Computed values

HfZrO [P3m1], (11-20) surface, 6.5 Å film by HSE06 hybrid DFT => theoretical band gap 0.00 eV
dititanium carbide [#141] by rev-vdW-DF2 => DOS near E$_{F}$ (about ±0.4 eV) 0.534 states/eV per atom
In$_{2}$Al$_{4}$N$_{3}$P$_{3}$ [#1], substitutional Zn impurity at the In site ($\mathrm{Zn_{In}}$) (site 1 of 2), 1 in 4 by r2SCAN+SOC (remark: doubtful: it includes the strain energy of another functional's geometry) => energy of substitution -1.28 eV
MgHg$_{2}$Te$_{3}$ [#9] by HSE06 hybrid DFT => theoretical largest gap near E$_{F}$ 0.996 eV, theoretical energy gap between occupied and unoccupied states 0.996 eV
TiCo$_{2}$Al$_{3}$ [#123], (110) facet, 9.9 Å film by HSE06 hybrid DFT => DOS near E$_{F}$ (about ±0.2 eV) 0.483 states/eV per atom
SrRhCoO$_{6}$ [#149], neutral native Sr interstitial ($\mathrm{Sr_{i}}$), 27-atom cell by TM (remark: doubtful: the average over energy may be far from the value at the Fermi level itself, and can even change the other way) => DOS near E$_{F}$ (about ±0.4 eV) 0.605 states/eV per atom, spin polarization ratio near the Fermi energy -23.20 %
MnSb$_{2}$S$_{4}$ [#2], substitutional P impurity at the S site ($\mathrm{P_{S}}$) (site 4 of 4), 1 in 16 by DFT-LDA (remark: not the ground state) => total magnetization of the cell 19 μB, largest atomic spin magnetic moment 4.061 μB
hexagonal Mn$_{3}$Ge [#194] by PBEsol+DMFT => long-time d-shell moment in the paramagnet (maximum over sites) 3.068 μB, instantaneous d-shell moment (maximum over sites) 3.355 μB